First-principles data

With HSE, we obtain for As on Si's site next to Si on C's site in 4H-SiC (P63mc) (4H polytype, charge 0, spin 1/2, on the hexagonal site of C and the quasi-cubic site of Si, about Cs symmetry, nucleus: C with 4 Si at 1.88 to 1.89 Å, 5.25 Å from the atom with the most spin) (remark: this charge is never the stable one) an isotropic ¹³C hyperfine coupling constant of 10.7 MHz, a dipolar ¹³C hyperfine coupling constant T (A∥ = a_iso + 2T) of 0.18 MHz, a spin density integrated over the atom's Voronoi cell of 0.002 electrons and an atomic s spin population ρs (PAW sphere) of 0.001 electrons.